Computed values

* cesium hexafluorobromate (11-20) surface in R-3, 4.0 Å thick film: r²SCAN+D3(BJ) electron affinity 4.37 eV